DFT results

Ag₂AlGaO₄ (R3̄m, no. 166), superlattice, 1/1 stacking
functional: DFT (PBEsol)
volume: 11.4 Å3/atom